Calculated properties

crystal & symmetry & method & remark & maximum zone-center phonon frequency (no LO-TO splitting) [cm⁻¹] \\
\hline
wurtzite aluminum phosphide & P6$_{3}$mc & GFN1-xTB (tight binding) & without LO-TO splitting & 372 \\